First-principles data

Compound & Space group & Theory & Reflectance at a wavelength of 450 nm [%] & Reflectance at a wavelength of 550 nm [%] & Reflectance at a wavelength of 633 nm [%] & Reflectance at a wavelength of 650 nm [%] \\
\hline
Cr1 Pt1 Rh1 V1 & #119 & DFT-r2SCAN & 65 & 60 & 59 & 59 \\